With r2SCAN, we obtain for monoclinic Cu2MgSiSeS3 [Cm] a magnitude of C_Q(Mg) of 6.28 MHz, a highest ν_NQR(Mg) of 1.87 MHz, a Si-site V_zz of 0.111 ×10²¹ V/m², an EFG asymmetry parameter η at the Si site of 0.42, a Se-site V_zz of 24.8 ×10²¹ V/m² and an EFG asymmetry parameter η at the Se site of 0.05.